Computed values

NaAgCl6 (space group P-1), Br substituting for Cl (3-fold site), 1 in 24 by PET-OMat-S+D3(BJ) (machine-learned potential) → substitution energy E_sub 0.3 eV
Sn3Si3N8 (space group Cc) by DFT (PBEsol) → polycrystalline transverse sound velocity 3.670 km/s, θD from the mean sound velocity 515.0 K
trirutile ZnTa₂O₆, substitutional tellurium impurity at the tantalum site (Te_Ta), 1-in-8 replacement by DFT (r2SCAN) (remark: doubtful) → net spin magnetisation per cell 0.334 μB, largest single-site spin moment (m_max) 0.069 μB
β′-Mg₉Si₅, substitutional iridium impurity at the silicon site (Ir_Si) (site 1 of 3), 1-in-10 replacement by DFT (PBEsol) → electronic density of states near the Fermi level (within about 0.4 eV) 0.282 states/eV per atom
orthorhombic Ba₂CdBi₂ (space group Cmc2₁, no. 36), neutral cadmium vacancy (V_Cd), vs. pure elements, 30 atoms/cell by r2SCAN+D3(BJ) → E_f 1.8 eV
monoclinic Mn₂Fe₃Pd (space group C2/m, no. 12) by DFT (r2SCAN) → electronic density of states near the Fermi level (within about 0.2 eV) 0.870 states/eV per atom, spin polarization near the Fermi level -40.64 %, largest single-site spin moment (m_max) 3.200 μB
monoclinic La₄MoSeS₂Te₈ (space group Cm, no. 8) by r2SCAN+D3(BJ) → magnetic moment 0.1 μ_B/atom
rhombohedral Bi₂Sb₂Te₃ (112̄0) (space group R3̄m, no. 166), slab thickness = 8.7 Å by HISS → theoretical smallest direct gap 0.587 eV
VPt₃S₄Se₄, substitutional indium impurity at the platinum site (In_Pt) (next to 3 S and 3 Se) in a sheet, 1-in-9 replacement by r2SCAN+rVV10 → substitution energy E_sub -0.1 eV
ZrCo3Ni3Ge6 (space group P31m), neutral Ni vacancy, 39-atom cell, from the pure elements by MACE-MPA-0 (machine-learned potential) → E_f 0.8 eV
rhombohedral Bi₂LaAlO₆ (space group R3, no. 146) by DFT (PBEsol) (remark: doubtful) → reciprocal of the direction-averaged inverse hole effective mass 2.327 m_e
Ca2PtP (space group Amm2), (010) surface, 4.3 Å film by hybrid DFT (HSE06) → electronic density of states near the Fermi level (within about 0.2 eV) 0.657 states/eV per atom
V3W3Cr2 (space group Immm) by DFT (r2SCAN) → theoretical band gap 0.0 eV
TiNb3MoNi (space group I4/mmm) by SOGGA → formation energy from the elements -0.1 eV atom⁻¹
FeSb₂O₆, (100)-oriented slab, ~9 Å thick, outermost O replaced by S by DFT (LDA) → magnetic moment 0.4 μ_B/atom
tetragonal Hf₂Ge (space group I4/mcm, no. 140), substitutional calcium impurity at the hafnium site (Ca_Hf), 1-in-16 replacement by DFT (r2SCAN) → substitution energy E_sub 2.2 eV
Cs2TcBr4I2 (space group I4/mmm), (100) surface, 11.7 Å film by HISS → theoretical band gap 0.0 eV
hexagonal BaMg₃ (space group P6₃/mmc, no. 194) by DFT (PBEsol) → formation energy from the elements 0.0 eV atom⁻¹
triclinic Ti₁₃Ni₂ (space group P1̄, no. 2) by DFT (PBEsol) → electronic density of states near the Fermi level (within about 0.4 eV) 1.315 states/eV per atom
Ba2MgMoO6 (space group Fm-3m) by DFT (PBEsol) → volume per atom 13 Å³/atom
CoNiB2 (space group C2/m) by hybrid DFT (HSE06) → formation energy from the elements -0.2 eV atom⁻¹
MgSiO₃ post-perovskite (space group Cmcm, no. 63), substitutional iridium impurity at the magnesium site (Ir_Mg), 1-in-6 replacement by hybrid DFT (HSE06) → lattice parameter a 2.669 angstrom, lattice constant b 9.337 angstrom, lattice parameter c 6.773 angstrom, mean dopant-site bond length (CN = 8) 2.307 angstrom, lattice volume change on a per-atom basis 4.253 %
CrV2MoN4 (space group P3m1), (11-20) surface, 6.8 Å film by DFT (PBEsol) → electronic density of states near the Fermi level (within about 0.2 eV) 0.685 states/eV per atom
MgAgF4 (space group P21/c), neutral Mg vacancy, 24-atom cell by DFT (r2SCAN) (remark: doubtful: the average over energy may be far from the value at the Fermi level itself, and can even change the other way) → electronic density of states near the Fermi level (within about 0.4 eV) 0.328 states/eV per atom